First-principles data

| Formula | Symmetry | Case | Method | Remark | Result |
|---|---|---|---|---|---|
| orthorhombic Ca₃ZnF₈ | Cmmm | -3.6% biaxial strain in the (100) plane | DFT (PBE) | - | ΔE vs. the undeformed cell 22.58 meV per atom; mean biaxial stress (tension positive) -7.019 GPa |
| orthorhombic KRb₃Ni₂O₄ | Amm2 | -1.2% biaxial strain in the (001) plane | HSE06 hybrid DFT | doubtful: it includes the strain energy of another functional's geometry | ΔE vs. the undeformed cell -0.813 meV per atom |
| rhombohedral In₃Ga₂As₅ | R3m | +0.8% biaxial strain in the (11-20) plane | PET-OMat-S (machine-learned potential) | - | ΔE vs. the undeformed cell 1.133 meV per atom; mean biaxial stress (tension positive) 0.829 GPa |
| NbTi3O8 | Pmm2 | -1.2% biaxial strain in the (010) plane | DFT (PBE) | - | ΔE vs. the undeformed cell 3.222 meV per atom; mean biaxial stress (tension positive) -2.254 GPa |
| rhombohedral CdZnSeTe | R3m | +0.5% uniaxial strain along [1-100] | Stillinger-Weber (force field) | - | ΔE vs. the undeformed cell 0.145 meV per atom; uniaxial stress (+ tensile, − compressive) 0.333 GPa |
| rhombohedral Mg₂ZrTiS₆ | R3 | -2% uniaxial strain along [11-20] | PET-OMAD-S (machine-learned potential) | - | ΔE vs. the undeformed cell 2.055 meV per atom; uniaxial stress (+ tensile, − compressive) -1.685 GPa |
| TlInN2 | P3m1 | +2% biaxial strain in the (10-10) plane | DFT (PBEsol) | - | ΔE vs. the undeformed cell 7.128 meV per atom; mean biaxial stress (tension positive) 3.742 GPa |
| rock-salt AgCl | Fm-3m | +3% biaxial strain in the (110) plane | vdW-DF | - | ΔE vs. the undeformed cell 4.142 meV per atom; mean biaxial stress (tension positive) 0.920 GPa |
| monoclinic NiAgCu₂ | P2₁/m | -3% biaxial strain in the (010) plane, other dimensions held | EAM (force field) | - | ΔE vs. the undeformed cell 21.37 meV per atom; mean biaxial stress (tension positive) -9.120 GPa |
| BaSrTi2O6 | Imm2 | +2.4% biaxial strain in the (010) plane | MACE-MPA-0 (machine-learned potential) | - | ΔE vs. the undeformed cell 6.451 meV per atom; mean biaxial stress (tension positive) 2.972 GPa |
| tetragonal TaTiRu₂ | P4/mmm | +1.5% biaxial strain in the (100) plane | MACE-MPA-0 (machine-learned potential) | - | ΔE vs. the undeformed cell 6.492 meV per atom; mean biaxial stress (tension positive) 4.733 GPa |
| Pb2RuNbO6 | P4/mmm | +2% biaxial strain in the (001) plane | MACE-MPA-0 (machine-learned potential) | - | ΔE vs. the undeformed cell 8.297 meV per atom; mean biaxial stress (tension positive) 4.784 GPa |
| trigonal SrCd₂As₂ | P-3m1 | +1% uniaxial strain along [1-100] | optB88-vdW | - | ΔE vs. the undeformed cell 0.669 meV per atom; uniaxial stress (+ tensile, − compressive) 0.793 GPa |
| trigonal K₂GeF₆ | P-3m1 | +1% uniaxial strain along [0001] | MACE-MPA-0+D3(BJ) (machine-learned potential) | - | ΔE vs. the undeformed cell 0.198 meV per atom; uniaxial stress (+ tensile, − compressive) 0.425 GPa |
| monoclinic WO3 | P21/c | -1% uniaxial strain along [010] | PET-MAD-S 1.6 (machine-learned potential) | - | ΔE vs. the undeformed cell 0.461 meV per atom; uniaxial stress (+ tensile, − compressive) -1.266 GPa |
| orthorhombic Y₂AlSi₂ | Immm | +3% uniaxial strain along [010] | PET-OMAD-S (machine-learned potential) | - | ΔE vs. the undeformed cell 6.368 meV per atom; uniaxial stress (+ tensile, − compressive) 3.362 GPa |